We ran r2SCAN on the strontium magnesium germanide SrMg₂Ge (Cmcm, no. 63) and found that its ρ is 3.39 g/cm³, its decomposition energy (negative if stable) is 61 meV atom⁻¹, its cohesive energy per atom is 2.69 eV atom⁻¹ and its density of states at the Fermi energy is 0.39 per eV per atom. When the titanium nickel boride Ti₂NiB₃ (Pmmm, no. 47) is calculated with r2SCAN, the ρ is 5.47 g/cm³, the decomposition energy (negative if stable) is 26 meV atom⁻¹, the cohesive energy per atom is 6.35 eV atom⁻¹ and the density of states at the Fermi energy is 0.31 per eV per atom. We ran r2SCAN+rVV10 on MgCN₂ (Pnnm, no. 58) and found that its ρ is 2.58 g/cm³, its decomposition energy (negative if stable) is 53 meV atom⁻¹ and its cohesive energy per atom is 5.52 eV atom⁻¹. We ran r2SCAN on the magnesium silicide MgSi₅ (P2₁/m, no. 11) and found that its ρ is 2.29 g/cm³, its decomposition energy (negative if stable) is 74 meV atom⁻¹, its cohesive energy per atom is 4.15 eV atom⁻¹ and its density of states at the Fermi energy is 0.12 per eV per atom. When the copper zinc tin oxide Cu₂ZnSnO₄ (P2/c, no. 13) is calculated with r2SCAN+rVV10, the ρ is 6.35 g/cm³, the decomposition energy (negative if stable) is 49 meV atom⁻¹ and the cohesive energy per atom is 4.40 eV atom⁻¹. We ran r2SCAN on ErFe3N4 (Pmn21) and found that its ρ is 7.14 g/cm³, its decomposition energy (negative if stable) is 64 meV atom⁻¹ and its density of states at the Fermi energy is 0.09 per eV per atom. We ran r2SCAN+rVV10 on the gallium tin tantalum sulfide GaSnTaS₅ (P3m1, no. 156) and found that its ρ is 5.15 g/cm³, its decomposition energy (negative if stable) is 88 meV atom⁻¹, its cohesive energy per atom is 4.57 eV atom⁻¹ and its density of states at the Fermi energy is 0.26 per eV per atom. We ran r2SCAN+rVV10 on LiBrF₄ (P4/nmm, no. 129) and found that its ρ is 2.95 g/cm³, its decomposition energy (negative if stable) is 57 meV atom⁻¹ and its cohesive energy per atom is 2.78 eV atom⁻¹. When the cerium scandium cadmium hydride CeScCdH₇ (P4/nmm, no. 129) is calculated with r2SCAN+rVV10, the ρ is 5.44 g/cm³, the decomposition energy (negative if stable) is 117 meV atom⁻¹, the cohesive energy per atom is 3.02 eV atom⁻¹ and the density of states at the Fermi energy is 0.27 per eV per atom. We ran r2SCAN+U on MnSbO₄ (I4₁md, no. 109) and found that its ρ is 6.08 g/cm³ and its density of states at the Fermi energy is 0.024 per eV per atom. When the lanthanum gallium phosphide LaGa₂P₃ (P-1, no. 2) (no spin) is calculated with r2SCAN+rVV10, the ρ is 4.78 g/cm³, the cohesive energy per atom is 4.28 eV atom⁻¹ and the density of states at the Fermi energy is 0.158 per eV per atom. When the nickel indium aluminum oxide Ni₂InAlO₅ (P2₁/m, no. 11) is calculated with r2SCAN+U, the ρ is 5.89 g/cm³ and the decomposition energy (negative if stable) is 40 meV atom⁻¹. We ran r2SCAN on the scandium rhodium antimonide Sc₂RhSb (Cmcm, no. 63) and found that its ρ is 6.13 g/cm³, its cohesive energy per atom is 4.85 eV atom⁻¹ and its density of states at the Fermi energy is 0.463 per eV per atom. When Mn7C (P2/m) is calculated with r2SCAN, the ρ is 6.10 g/cm³, the decomposition energy (negative if stable) is 48 meV atom⁻¹, the cohesive energy per atom is 3.78 eV atom⁻¹ and the density of states at the Fermi energy is 0.62 per eV per atom. We ran r2SCAN on the La-Ga-Al compound LaGaAl (I4₁md, no. 109) and found that its ρ is 5.32 g/cm³, its decomposition energy (negative if stable) is 17 meV atom⁻¹, its cohesive energy per atom is 4.13 eV atom⁻¹ and its density of states at the Fermi energy is 0.61 per eV per atom. When the strontium zinc sulfide SrZnS₂ (Pnma, no. 62) is calculated with r2SCAN, the ρ is 3.96 g/cm³, the decomposition energy (negative if stable) is 67 meV atom⁻¹ and the cohesive energy per atom is 3.95 eV atom⁻¹. When Nb₂V₅MnSiB₄ (I4cm, no. 108) is calculated with r2SCAN, the ρ is 6.48 g/cm³, the cohesive energy per atom is 5.99 eV atom⁻¹ and the density of states at the Fermi energy is 0.317 per eV per atom. When NiAlAsSe (P3m1, no. 156) is calculated with r2SCAN+rVV10, the ρ is 5.29 g/cm³, the decomposition energy (negative if stable) is 111 meV atom⁻¹, the cohesive energy per atom is 4.15 eV atom⁻¹ and the density of states at the Fermi energy is 0.25 per eV per atom. When the bismuth sulfide Bi₃S₅ (P1, no. 1) is calculated with r2SCAN+rVV10, the ρ is 6.52 g/cm³, the decomposition energy (negative if stable) is 13 meV atom⁻¹ and the cohesive energy per atom is 3.29 eV atom⁻¹. When the cobalt zirconium oxide Co₃ZrO₅ (Pc, no. 7) is calculated with r2SCAN+U, the ρ is 5.47 g/cm³ and the decomposition energy (negative if stable) is 27 meV atom⁻¹. We ran r2SCAN+rVV10 on ScSbS₃ (R3c, no. 161) and found that its ρ is 3.68 g/cm³, its decomposition energy (negative if stable) is 68 meV atom⁻¹ and its cohesive energy per atom is 4.45 eV atom⁻¹. We ran r2SCAN on the iron gold silicide FeAuSi₂ (P4/mmm, no. 123) and found that its ρ is 9.05 g/cm³, its decomposition energy (negative if stable) is 128 meV atom⁻¹, its cohesive energy per atom is 4.44 eV atom⁻¹ and its density of states at the Fermi energy is 0.27 per eV per atom. We ran r2SCAN+U+rVV10 on the bismuth cobalt tin oxide Bi₂CoSnO₆ (P2₁/c, no. 14) and found that its ρ is 8.75 g/cm³ and its decomposition energy (negative if stable) is 47 meV atom⁻¹. When the copper silver phosphide Cu₅AgP₂ (P-4, no. 81) is calculated with r2SCAN+rVV10, the ρ is 7.68 g/cm³, the decomposition energy (negative if stable) is 68 meV atom⁻¹, the cohesive energy per atom is 3.89 eV atom⁻¹ and the density of states at the Fermi energy is 0.29 per eV per atom.